First-principles data

A Xe atom (no bond to the surface) of reacted XeF2 (split into Xe (with no bond to the surface), F (on Ga) and F (on As)) on pristine In0.5Ga0.5As(110) (adsorbed at a surface density of 0.69 × 10¹⁴ per cm²) was studied in r2SCAN ΔSCF on r2SCAN+rVV10 geometries (remark: its lab check passed, but had no case like this; the alloy is an ordered stand-in; other products may be lower), where its core-level Xe 3d5/2 binding energy (from the vacuum level of the adsorbate-free surface, calibrated to one measured line) equals 675.17 eV.